DFT results

With DFT (r2SCAN), we obtain for the Ni_Zn defect in AlTe₄Zn₂ [P-42m] (1 out of 8) a ΔE_sub of 0.94 eV. With r2SCAN+SOC, we obtain for the Mg_In defect in InN₄ScY₂ [C2/m] (1 out of 4) a ΔE_sub of -0.57 eV.